Computed values

Formula, Symmetry, Method, Result, experiment
YCCl, C2/m, r²SCAN+rVV10, density 3.84 g/cm³; energy above competing phases 16 meV/atom; cohesive energy 6.00 eV/atom; states at Fermi level 0.24 per eV per atom, -
Rb2CuSbBr6, I4/m, HSEsol, volume 30.8 Å³ per atom, -
BaFe2OS2, Pmmn, r2SCAN, density 4.43 g/cm³; energy above competing phases 6 meV/atom; cohesive energy 4.85 eV/atom, -
As1 Ge1 Te2 U2, P42/mmc, r2SCAN, density 9.41 g/cm³; energy above competing phases 40 meV/atom; cohesive energy 4.61 eV/atom; states at Fermi level 0.90 per eV per atom, -
Cs1 H3 Li2 O3, P21/m, r2SCAN, net moment 0.00 μB per atom, -
copper(I) bromide-IV, -, HSE06, calculated least direct gap 2.48 eV, "CuBr (zinc blende, F-43m): band gap 3.05 eV (298 K)"
Ge4 Ni4 Zr3, Immm, r2SCAN, energy of formation -0.76 eV per atom, -
lead pyrosulfate, C2/c, r²SCANh, volume 16.6 Å³ per atom, -